First-principles data

At the PET-OMat-S (machine-learned potential) level, hexagonal RbYbSe2 (#194) shows an elastic stiffness c44 of 20.14 GPa, a VRH Poisson's ratio of 0.247, an aggregate compressional wave velocity VP of 3.385 km s⁻¹, a transverse sound velocity vt of the polycrystalline aggregate of 1.962 km s⁻¹ and an elastic Debye temperature θD of 208.2 K. According to EAM (force field), tetragonal Ti3Ni4 (#139) (in the Ti3Pd4 lattice) has an elastic stiffness c44 of 41.35 GPa, a VRH Poisson's ratio of 0.365, an aggregate compressional wave velocity VP of 4.226 km s⁻¹, a transverse sound velocity vt of the polycrystalline aggregate of 1.950 km s⁻¹ and an elastic Debye temperature θD of 256.9 K. According to MACE-MPA-0 (machine-learned potential), tetragonal Nb7Sn (#139) has an elastic stiffness c44 of 34.15 GPa, a VRH Poisson's ratio of 0.398, an aggregate compressional wave velocity VP of 5.160 km s⁻¹, a transverse sound velocity vt of the polycrystalline aggregate of 2.123 km s⁻¹ and an elastic Debye temperature θD of 270.3 K. At the PET-OMat-S (machine-learned potential) level, TaCo4Si5 (P4/mmm) shows an elastic stiffness c44 of 67.42 GPa, a VRH Poisson's ratio of 0.419, an aggregate compressional wave velocity VP of 5.545 km s⁻¹, a transverse sound velocity vt of the polycrystalline aggregate of 2.070 km s⁻¹ and an elastic Debye temperature θD of 307.9 K. According to GGA-PBEsol, tetragonal Sc2Ir4SnGe (#129) has an elastic stiffness c44 of 94.60 GPa, a VRH Poisson's ratio of 0.312, an aggregate compressional wave velocity VP of 4.861 km s⁻¹, a transverse sound velocity vt of the polycrystalline aggregate of 2.541 km s⁻¹ and an elastic Debye temperature θD of 338.8 K. At the HISS level, HfPdAuAl (F-43m) shows an elastic stiffness c44 of 28.55 GPa, a VRH Poisson's ratio of 0.439, an aggregate compressional wave velocity VP of 3.942 km s⁻¹, a transverse sound velocity vt of the polycrystalline aggregate of 1.304 km s⁻¹ and an elastic Debye temperature θD of 171.8 K. At the PET-OMAD-S (machine-learned potential) level, tetragonal LiCd3Ta2Pd18 (#107) shows an elastic stiffness c44 of 83.05 GPa, a VRH Poisson's ratio of 0.336, an aggregate compressional wave velocity VP of 4.586 km s⁻¹, a transverse sound velocity vt of the polycrystalline aggregate of 2.279 km s⁻¹ and an elastic Debye temperature θD of 308.1 K. At the PET-OMat-S (machine-learned potential) level, BaMg2Cu3 (P4/mmm) shows an elastic stiffness c44 of 18.62 GPa, a VRH Poisson's ratio of 0.320, an aggregate compressional wave velocity VP of 3.655 km s⁻¹, a transverse sound velocity vt of the polycrystalline aggregate of 1.879 km s⁻¹ and an elastic Debye temperature θD of 230.6 K. At the PET-MAD-S 1.6 (machine-learned potential) level, rhombohedral La4AuAg2In (#166) shows an elastic stiffness c44 of 13.18 GPa, a VRH Poisson's ratio of 0.399, an aggregate compressional wave velocity VP of 3.008 km s⁻¹, a transverse sound velocity vt of the polycrystalline aggregate of 1.233 km s⁻¹ and an elastic Debye temperature θD of 136.8 K. According to PET-MAD-S 1.6 (machine-learned potential), InAl3N2P2 (P3m1) has an elastic stiffness c44 of 51.99 GPa, a VRH Poisson's ratio of 0.279, an empirically estimated Vickers hardness of 8.522 GPa, an aggregate compressional wave velocity VP of 7.145 km s⁻¹, a transverse sound velocity vt of the polycrystalline aggregate of 3.958 km s⁻¹ and an elastic Debye temperature θD of 516.0 K. According to PET-OMAD-S+D3(BJ) (machine-learned potential), Sc4GaN5 (I-4m2) (on the lattice of In4GaN5) has an elastic stiffness c44 of 66.68 GPa, a VRH Poisson's ratio of 0.297, an aggregate compressional wave velocity VP of 7.027 km s⁻¹, a transverse sound velocity vt of the polycrystalline aggregate of 3.776 km s⁻¹ and an elastic Debye temperature θD of 516.5 K. At the HSEsol level, cubic Co2LiSi (#225) shows an elastic stiffness c44 of 162.4 GPa, a VRH Poisson's ratio of 0.205, an aggregate compressional wave velocity VP of 7.916 km s⁻¹, a transverse sound velocity vt of the polycrystalline aggregate of 4.821 km s⁻¹ and an elastic Debye temperature θD of 748.5 K.